Computed values

Q: What does RPBE//rev-vdW-DF2 give for O3 adsorbed on Ru(10-15) precovered with 1.8 PhEt per nm² (1.69 nm² cell, PhEt: ethylbenzene) (remark: the same calculation in rev-vdW-DF2 missed its lab check on clean surfaces; includes a transfer of charge that depends on the cell, and is probably overstated; an adsorbed state may be short-lived; only a state on top of the layer, and a chemisorbed one may have been missed; it may split as it lands)?
A: The energy of adsorption (negative = exothermic) is -0.67 eV.

Q: What does HSE06 ΔSCF on r²SCAN geometries give for a random atom in amorphous In-Zn oxide (In:Zn = 5:1) (defect-free) (remark: not checked against measurements; a learned potential made the glass)?
A: The average In 3d binding energy shift of 14 sites with respect to the In average in the defect-free film is -0.07 eV, the lowest In 3d core-level shift among 14 sites, relative to the mean In 3d binding energy of the defect-free film is -0.43 eV, the highest In 3d core-level shift among 14 sites, relative to the mean In 3d binding energy of the defect-free film is 0.32 eV, the In 3d ΔBE spread (1σ over 14 sites) is 0.24 eV, the mean In 3d binding energy of the 3 sites bound to 5 O minus that of all In atoms in the defect-free film is 0.09 eV and the mean In 3d binding energy of the 11 sites bound to 6 O minus that of all In atoms in the defect-free film is -0.11 eV.